DFT results

compound  system  method  remark  minimum H(molecule)–O(surface) distance [Å]  largest relative O–H bond length change (elongation) in the adsorbed molecule [%]  net Bader charge on the adsorbed molecule [e]
amorphous HfO<sub>2</sub> surface with an OH density of 6.7 nm⁻²  H2O adsorbed on a full inhibitor layer of pivalic acid (bound by tBuCOOH + OH* → C5H9O2* + H2O; 3.3 per nm²), 1.19 nm² of surface per supercell  r2SCAN+rVV10  includes a rearrangement of the surface; one patch of a glass that a learned potential made  1.64  4  0.00